DFT results

* Co2Ag3Ir3 (Amm2): MACE-MPA-0 (machine-learned potential) compression modulus 164 GPa
* Cu₃Ga (#225), fixed Co₃Ga cell: r2SCAN compression modulus 202 GPa
* V₇Cu (#139): PBEsol compression modulus 195 GPa
* Sr₂SbI (#166): HSE06 compression modulus 23 GPa
* Mn₂Ni₂Au (#127): SevenNet-l3i5 (machine-learned potential) (remark: doubtful: it relaxed to a cell whose proportions differ from the given one's by over 8%) compression modulus 93 GPa
* Na₂InGaSe₄ (#82): PBEsol compression modulus 26 GPa
* PbSnSb2O8 (C2/m): MACE-MPA-0 (machine-learned potential) compression modulus 69 GPa
* MgCd₄S₃Se₂ (#160): PET-OMAD-S (machine-learned potential) compression modulus 55 GPa
* Sn₂HfO₄ (#135): B3LYP compression modulus 58 GPa
* LaNiO6Cl (P312): CHGNet 0.3.0 (machine-learned potential) (remark: not the ground state) compression modulus 138 GPa
* tetraarsenic triselenide (#166): rev-vdW-DF2 compression modulus 47 GPa
* Ta4Mo (R-3m): r2SCAN compression modulus 216 GPa
* Fe₂CoPt₃Ni₂ (#160): EAM (force field) compression modulus 175 GPa
* TiCo₂Al₅ (#10): PBEsol compression modulus 134 GPa
* Zn₂V₂Se₃S₃ (#6): MACE-MPA-0 (machine-learned potential) compression modulus 34 GPa
* NaLiMnS₂ (#8): r2SCAN compression modulus 41 GPa
* Ba2CoPtN (P4/mmm), on the lattice of Ca2CoPtN: r2SCAN compression modulus 200 GPa
* Ag3Cd2BiO6 (C2/m): PBEsol compression modulus 101 GPa
* LiLuNiSi (#216), fixed LiScNiSi cell: r2SCAN compression modulus 151 GPa
* Sc4AsSe4 (C2/m), on the lattice of Sc4AsTe4: PET-OMAD-S (machine-learned potential) compression modulus 28 GPa
* Co₂Fe₂Ni₃ (#8): EAM (force field) compression modulus 158 GPa
* Ti₇In₄ (#166): MACE-MPA-0 (machine-learned potential) compression modulus 79 GPa
* CsKZn₂Bi₂ (#164): r2SCAN compression modulus 22 GPa
* Pd4Ni4Si3Ge (I4mm): PBEsol compression modulus 203 GPa
* RuW₃Ni₂Ag₂Al₈ (#69): HSE06 compression modulus 161 GPa
* GaAl4P2As3 (I-4m2): PBEsol compression modulus 77 GPa
* ZrTaCoSi2 (I-4m2): PBEsol compression modulus 173 GPa
* Ag2FeCuSb2O8 (P-4): PET-OMat-S (machine-learned potential) (remark: doubtful: it relaxed to a cell whose proportions differ from the given one's by over 8%) compression modulus 43 GPa
* CoPtCu₆ (#187): PET-OMat-S (machine-learned potential) compression modulus 153 GPa
* ScInPbCl₆ (#149): r2SCAN compression modulus 17 GPa
* In₂MnZnF₆ (#225): PBEsol+U compression modulus 78 GPa
* CdMg₅Te₆ (#156): PBEsol compression modulus 37 GPa